Simulation summary

SbAs₃Te₆ in P2₁/m, +3.6% biaxial strain in the (001) plane; HSE06 hybrid DFT; longest distance from Te to its first shell of neighbours: 3.536 Å; strain normal to the (001) plane: -5.199 %
MgCdZnHgTe₄ in Pmm2, +1% uniaxial strain along [010]; r2SCAN meta-GGA; longest distance from Te to its first shell of neighbours: 2.837 Å; mean transverse strain: -0.336 %
Rb₂CuAgHfTe₄ in C222, at 1 GPa; HSE06 hybrid DFT; longest distance from Te to its first shell of neighbours: 2.819 Å; change in volume: -4.424 %
Pb₃MgHg₂Te₆ in Cmmm, at 2 GPa; r2SCAN meta-GGA; longest distance from Te to its first shell of neighbours: 3.207 Å; change in volume: -4.061 %
Ir₃Se₂Te₄ in C2/m, -0.75% uniaxial strain along [100]; r2SCAN meta-GGA; longest distance from Te to its first shell of neighbours: 2.874 Å; mean transverse strain: 0.252 %
PbSnTeSe in Pmm2; HSE06 hybrid DFT; longest distance from Te to its first shell of neighbours: 3.295 Å
SnPb2TeO4Br2 in Amm2, +1.2% biaxial strain in the (100) plane; HSE06 hybrid DFT; longest distance from Te to its first shell of neighbours: 1.994 Å; strain normal to the (100) plane: -0.437 %
C₆H₁₄P₄O₄Te₂ in P-1, -1.2% biaxial strain in the (001) plane; rVV10; longest distance from Te to its first shell of neighbours: 2.050 Å; strain normal to the (001) plane: 0.999 %
Ge₄SeTe₃ in Pm, +1.6% uniaxial strain along [100]; r2SCAN+rVV10; longest distance from Te to its first shell of neighbours: 3.358 Å; mean transverse strain: 0.226 %
Hf₂ZrSe₄Te₂ in Cm, at 6 GPa; r2SCAN+D3(BJ); longest distance from Te to its first shell of neighbours: 2.846 Å; change in volume: -12.59 %
MoTe2 in P21/m; r2SCAN+D3(BJ); longest distance from Te to its first shell of neighbours: 2.822 Å
Ag₁₀Te₄SeS in C2, at 4.5 GPa; r2SCAN meta-GGA; longest distance from Te to its first shell of neighbours: 3.129 Å; change in volume: -9.513 %